{"formula": "MnFeCo4Ga2", "sg": "R-3m", "xc": "r²SCAN", "magnetic moment [μB/atom]": 1.24}
{"formula": "CeAcS3", "sg": "Pnma", "xc": "r²SCAN+rVV10", "magnetic moment [μB/atom]": 0.00}